## FeAuBrCl₃ (P1, no. 1)
r2SCAN+U+rVV10 results
heat of formation: -0.62 eV per atom

## thallium cerium bromide (Tl₃CeBr₆) (P2₁/c, no. 14)
r2SCAN+U results
heat of formation: -1.49 eV per atom

## copper scandium telluride (Cu₃ScTe₄) (P4̄3m, no. 215)
r2SCAN+rVV10 results
heat of formation: -0.39 eV per atom

## yttrium rhodium silicide (YRhSi) (P4/nmm, no. 129)
r2SCAN meta-GGA results
heat of formation: -1.07 eV per atom

## Cr₄GeSe₈ (F4̄3m, no. 216)
r2SCAN meta-GGA results
heat of formation: -0.70 eV per atom

## cobalt scandium oxide (CoSc₂O₄) (Fd3̄m, no. 227)
r2SCAN+U results
heat of formation: -3.14 eV per atom

## mercury gallium aluminum selenide (HgGaAlSe₄) (I4̄, no. 82)
r2SCAN+rVV10 results
heat of formation: -0.70 eV per atom

## ScCl₃·6H₂O (P2₁/c, no. 14)
r2SCAN+rVV10 results
heat of formation: -1.37 eV per atom
measured: ScCl3(H2O)6 (phase not stated): formation enthalpy = -666.6 kcal/mol, or -1.314 eV/atom (298 K)

## Fr3CoCl5 (I4/mcm)
r2SCAN+U+rVV10 results
heat of formation: -1.88 eV per atom

## intermetallic Y₇Ir₂Bi₂ (Imm2, no. 44)
r2SCAN meta-GGA results
heat of formation: -0.79 eV per atom

## intermetallic YThAl₆ (P6̄m2, no. 187)
r2SCAN meta-GGA results
heat of formation: -0.45 eV per atom

## VSbSe3 (Pnma)
r2SCAN+rVV10 results
heat of formation: -0.66 eV per atom

## Nb2Ni3Ir3 (Pmmm)
r2SCAN meta-GGA results
heat of formation: -0.45 eV per atom

## RbLiI2Br6 (P1)
r2SCAN+rVV10 results
heat of formation: -0.73 eV per atom

## Rb3Sm2TbTe6 (C2/m)
r2SCAN+rVV10 results
heat of formation: -1.67 eV per atom

## lanthanum platinum phosphide (La₃Pt₄P₂) (C2/m, no. 12)
r2SCAN meta-GGA results
heat of formation: -1.42 eV per atom

## CaCl2 (Pbca)
r2SCAN meta-GGA results
heat of formation: -2.73 eV per atom
measured: CaCl2 (Pnnm): formation enthalpy = -795.8 kJ/mol

## intermetallic Ti₅NiGa₄ (P4/mmm, no. 123)
r2SCAN meta-GGA results
heat of formation: -0.49 eV per atom

## lanthanum copper oxide (La₂Cu₂O₅) (P1̄, no. 2)
r2SCAN+U results
heat of formation: -2.45 eV per atom

## sodium cerium thorium telluride (Na₂CeThTe₄) (P2/m, no. 10)
r2SCAN+rVV10 results
heat of formation: -1.43 eV per atom

## rubidium thallium thulium iodide (RbTl₂TmI₆) (R3, no. 146)
r2SCAN+rVV10 results
heat of formation: -1.23 eV per atom

## manganese tantalum sulfide (MnTa₂S₅) (Cmcm, no. 63)
r2SCAN+rVV10 results
heat of formation: -1.06 eV per atom

## strontium europium fluoride (SrEuF₄) (P4/mmm, no. 123)
r2SCAN meta-GGA results
heat of formation: -4.16 eV per atom

## sodium thallium indium chloride (NaTl₃In₂Cl₆) (C2/m, no. 12)
r2SCAN+rVV10 results
heat of formation: -1.25 eV per atom

## intermetallic Zr₄Ru₅In (P4/mmm, no. 123)
r2SCAN meta-GGA results
heat of formation: -0.63 eV per atom

## Ta6RhIr (Pm-3)
r2SCAN meta-GGA results
heat of formation: -0.45 eV per atom

## intermetallic Zr₂CuAl₈ (P4/mmm, no. 123)
r2SCAN meta-GGA results
heat of formation: -0.38 eV per atom

## lead selenide (PbSe) (Cmcm, no. 63)
r2SCAN+rVV10 results
heat of formation: -0.63 eV per atom
measured: PbSe (Fm-3m): formation enthalpy = -24.6 kcal/mol (298 K)

## lanthanum aluminum oxide (LaAlO₃) (P1̄, no. 2)
r2SCAN meta-GGA results
heat of formation: -3.52 eV per atom
measured: LaAlO3 (perovskite, R-3c): formation enthalpy = -1801.6 kJ/mol (298 K)

## CaAl₃(BO₃)₄ (R32, no. 155)
r2SCAN meta-GGA results
heat of formation: -2.89 eV per atom

## potassium sodium manganese hydride (K₂NaMnH₆) (Fm3̄m, no. 225)
r2SCAN meta-GGA results
heat of formation: -0.23 eV per atom

## intermetallic Zr₂ZnGa₃ (Fmmm, no. 69)
r2SCAN meta-GGA results
heat of formation: -0.56 eV per atom